First-principles data

Calculations on B2 ScCu (Pm-3m) ((111) top surface, current along [10-1], single crystal with fully diffuse surfaces) with r2SCAN + a Boltzmann size-effect model (remark: not checked against measurements; its bulk resistivity comes from a calculation that missed its lab check) yield a resistivity at 295 K for a film thickness of 5 nm of 33.5 μΩ-cm, a resistivity at 295 K for a film thickness of 10 nm of 27.7 μΩ-cm and a resistivity at 295 K for a film thickness of 20 nm of 25.0 μΩ-cm.